When Cu₂HgGeS₂Te₂ (C2) is calculated with r2SCAN, the compression modulus is 61 GPa.
When SrCaS6 (P-4) is calculated with PET-OMAD-S (machine-learned potential), the compression modulus is 48 GPa.
We ran PET-OMAD-S (machine-learned potential) on hafnium titanium sulfide (HfTi₂S₃) (P6̄2c) and found that its compression modulus is 145 GPa.
We ran PBEsol on Ti₄C₂AsP (P6̄m2) and found that its compression modulus is 189 GPa.
We ran PBEsol on cesium sodium rhodium chloride (Cs₂NaRhCl₆) (Fm3̄m) and found that its compression modulus is 24 GPa.
When Cu6MgAl (P-6m2) is calculated with PBEsol, the compression modulus is 133 GPa.
We ran PET-OMat-S (machine-learned potential) on gallium aluminum nitride (Ga₆AlN₇) (I4̄m2) and found that its compression modulus is 169 GPa.
We ran Hartree-Fock on cesium silver antimonide (Cs₂AgSb) (Cmcm) and found that its compression modulus is 11 GPa.
We ran HSE06 on Al₂NP (P4̄m2) and found that its compression modulus is 134 GPa.
We ran HSE06 on InY₂Ag intermetallic (P4/mmm) and found that its compression modulus is 65 GPa.
When yttrium lead carbide (Y₃PbC) (Pm3̄m) is calculated with PET-OMAD-S (machine-learned potential), the compression modulus is 79 GPa.
When Ag₅In intermetallic (P6̄2m) is calculated with r2SCAN, the compression modulus is 97 GPa.